Computed values

Ce₃Pt₃Bi₄ (space group I-43d, cubic), NSP calculation
functional: r2SCAN
density: 12.17 g cm⁻³
cohesive energy: 4.77 eV/atom

KNb7O9 (space group P4/mmm)
functional: r2SCAN
density: 6.37 g cm⁻³
formation energy with respect to competing phases: -8 meV/atom
cohesive energy: 6.60 eV/atom
density of states at the Fermi level: 0.21 per eV per atom

TlMo₃S₃ (space group P6₃/m, hexagonal)
functional: r²SCAN+rVV10
density: 6.80 g cm⁻³
formation energy with respect to competing phases: -25 meV/atom
cohesive energy: 4.90 eV/atom

ScReAl (space group Imma, orthorhombic)
functional: r2SCAN
density: 8.35 g cm⁻³
formation energy with respect to competing phases: 18 meV/atom
cohesive energy: 5.52 eV/atom
density of states at the Fermi level: 0.68 per eV per atom

ordered Ag₂Te₀.₅Se₂.₅ (space group I4/m, tetragonal)
functional: r2SCAN
density: 7.24 g cm⁻³
formation energy with respect to competing phases: 17 meV/atom
cohesive energy: 2.72 eV/atom
density of states at the Fermi level: 0.45 per eV per atom

V₃H₄ (space group Fd-3m, cubic)
functional: r2SCAN
density: 4.88 g cm⁻³
formation energy with respect to competing phases: 93 meV/atom
cohesive energy: 3.52 eV/atom
density of states at the Fermi level: 0.43 per eV per atom

OsGe (space group P2₁3, cubic)
functional: r2SCAN
density: 14.81 g cm⁻³
formation energy with respect to competing phases: 170 meV/atom
cohesive energy: 5.88 eV/atom

InNbS₂ (space group P-6m2, hexagonal)
functional: r2SCAN
density: 5.60 g cm⁻³
formation energy with respect to competing phases: 38 meV/atom
cohesive energy: 4.69 eV/atom
density of states at the Fermi level: 0.40 per eV per atom

YVO₃ (space group Pnma, orthorhombic)
functional: r²SCAN+U
density: 5.53 g cm⁻³

anti-Ruddlesden–Popper Ba4As2O (space group I4/mmm)
functional: r2SCAN
density: 5.14 g cm⁻³
formation energy with respect to competing phases: -18 meV/atom
cohesive energy: 4.16 eV/atom

Bi2MnSe4 (space group C2/m)
functional: r2SCAN
density: 6.88 g cm⁻³
formation energy with respect to competing phases: 4 meV/atom
cohesive energy: 3.13 eV/atom

Sb₄S₃ (space group Pnma, orthorhombic)
functional: r²SCAN+D4
density: 4.46 g cm⁻³
formation energy with respect to competing phases: 78 meV/atom

Fe3Ir (space group Fm-3m)
functional: r2SCAN
density: 11.76 g cm⁻³
formation energy with respect to competing phases: 7 meV/atom
cohesive energy: 5.43 eV/atom
density of states at the Fermi level: 0.28 per eV per atom

HoGeSi (space group Cmcm)
functional: r2SCAN
density: 7.21 g cm⁻³
formation energy with respect to competing phases: 57 meV/atom
density of states at the Fermi level: 0.39 per eV per atom

pyrite-type ZnSe₂ (space group Pa-3, cubic)
functional: r²SCAN+rVV10
density: 6.01 g cm⁻³
formation energy with respect to competing phases: 107 meV/atom
cohesive energy: 2.81 eV/atom

Ni₃Ga₇ (space group Im-3m, cubic)
functional: PBEsol
density: 7.61 g cm⁻³
formation energy with respect to competing phases: -16 meV/atom
density of states at the Fermi level: 0.22 per eV per atom

ZnBeGe₂N₄ (space group I-4, tetragonal)
functional: r²SCAN+rVV10
density: 5.63 g cm⁻³
formation energy with respect to competing phases: 37 meV/atom
cohesive energy: 4.68 eV/atom

W₃B₂ (space group I4₁/amd, tetragonal)
functional: r2SCAN
density: 16.59 g cm⁻³
formation energy with respect to competing phases: 28 meV/atom
cohesive energy: 7.54 eV/atom
density of states at the Fermi level: 0.46 per eV per atom

gamma-TiAl
functional: PBEsol
density: 3.94 g cm⁻³
formation energy with respect to competing phases: -23 meV/atom
density of states at the Fermi level: 0.90 per eV per atom
observed: TiAl (γ, P4/mmm): density 3.83 g/cm³

Ba₂In₂O₅ (space group Ima2, orthorhombic)
functional: r²SCAN+rVV10
density: 6.40 g cm⁻³
formation energy with respect to competing phases: 10 meV/atom
cohesive energy: 5.04 eV/atom

K₂MgTe₂ (space group Ibam, orthorhombic)
functional: r²SCAN+rVV10
density: 3.22 g cm⁻³
formation energy with respect to competing phases: -24 meV/atom
cohesive energy: 2.97 eV/atom

ordered Cd₀.₂Zn₀.₈S (space group R3m, rhombohedral)
functional: r²SCAN+rVV10
density: 4.35 g cm⁻³
formation energy with respect to competing phases: 20 meV/atom
cohesive energy: 3.25 eV/atom

MgAlO(BO3) (space group Pnma)
functional: r2SCAN
density: 3.36 g cm⁻³
formation energy with respect to competing phases: 25 meV/atom
cohesive energy: 6.27 eV/atom
observed: density 3.48 g/cm³ (sinhalite, single crystal, natural gem, some iron)

ZrNi₄Pt (space group F-43m, cubic)
functional: r2SCAN
density: 11.34 g cm⁻³
formation energy with respect to competing phases: -33 meV/atom
cohesive energy: 5.50 eV/atom
density of states at the Fermi level: 0.66 per eV per atom

Cu₂ZnO₄ (space group I4₁/amd, tetragonal)
functional: r2SCAN
density: 5.57 g cm⁻³
formation energy with respect to competing phases: 36 meV/atom
cohesive energy: 3.84 eV/atom

GdNiSi₃ (space group Cmmm, orthorhombic)
functional: r²SCAN+rVV10
density: 6.10 g cm⁻³
formation energy with respect to competing phases: -10 meV/atom
cohesive energy: 5.44 eV/atom
density of states at the Fermi level: 0.24 per eV per atom

CsNaHfTe₃ (space group C2/c, monoclinic)
functional: r2SCAN
density: 5.03 g cm⁻³
formation energy with respect to competing phases: 24 meV/atom
cohesive energy: 3.65 eV/atom

Ba₂O (space group R-3m, rhombohedral), NSP calculation
functional: HSE06
density: 4.85 g cm⁻³

Ru₈Rh (space group I4/mmm, tetragonal)
functional: r2SCAN
density: 12.40 g cm⁻³
formation energy with respect to competing phases: 101 meV/atom
cohesive energy: 6.10 eV/atom
density of states at the Fermi level: 1.11 per eV per atom

MnCo3Ga4 (space group I4/mmm)
functional: r2SCAN
density: 8.61 g cm⁻³
formation energy with respect to competing phases: 97 meV/atom
cohesive energy: 3.70 eV/atom
density of states at the Fermi level: 0.34 per eV per atom

Ti3GaC4 (space group Pm-3m)
functional: PBEsol
density: 5.40 g cm⁻³
formation energy with respect to competing phases: 423 meV/atom
density of states at the Fermi level: 0.27 per eV per atom

Ca₄NiO₆ (space group R-3c, rhombohedral)
functional: r2SCAN
density: 3.96 g cm⁻³
formation energy with respect to competing phases: -9 meV/atom
cohesive energy: 5.37 eV/atom